Simulation summary

silicon(IV) oxide (SiO2) in I-42d, tetragonal by HSE -> calculated E_g 7.83 eV [experiment: SiO2 (quartz, P3121): band gap = 9.0 eV (approximate)]
TlTaBr6Cl2 in P-1 by r2SCAN+rVV10 -> volume per atom 29.7 Å³ per atom
ordered BiBr0.5Cl0.5 in C2/m, monoclinic by optB86b-vdW -> volume per atom 32.3 Å³ per atom
Cs2TlAsI6 in R-3, rhombohedral by TASK -> calculated E_g 1.32 eV